When an O atom (bonded to 1 In, 1 Ga and 1 Zn; to 2 In, 1 Ga and 1 Zn without the defect; 3.05 Å from the defect) at interstitial H (charge -1; as a hydroxyl; nearest metals Ga at 2.2 Å, In at 2.6 Å, In at 2.6 Å, Zn at 2.9 Å and In at 3.4 Å) in non-crystalline InGaZnO4 formed by cooling at 270 kelvin per picosecond is calculated with HSE06 on r2SCAN geometries (remark: such values missed their lab check; a learned potential made the glass; it may ionize in a larger cell; metals trap two of the electrons, and in HSE06 such forms are almost never as stable as charge +1), the NQCC C_Q for ¹⁷O is 5.88 MHz.